DFT results

With transition-state theory on rev-vdW-DF2//r2SCAN+rVV10, we obtain for the reaction O-H* + LaCp3 → O-La(C5H5)2* + CpH (LaCp3 = tris(cyclopentadienyl)lanthanum) at a full inhibitor layer of butanethiol (bound by BuSH + OH* → C4H9S* + H2O; 3.3 per nm²) on a-HfO2 (6.7 OH/nm²) (1.19 nm² supercell, gas pressure 10 Pa) (remark: not checked against measurements; one patch of a glass that a learned potential made; the inhibitors move aside, over an unknown barrier; with estimated vibrations) a log10 of the site-normalized net reaction rate in s⁻¹ at 150 °C, with competing channels neglected of -11.0, a log10 of the site-normalized net reaction rate in s⁻¹ at 250 °C, with competing channels neglected of -9.4 and a log10 of the site-normalized net reaction rate in s⁻¹ at 350 °C, with competing channels neglected of -8.2.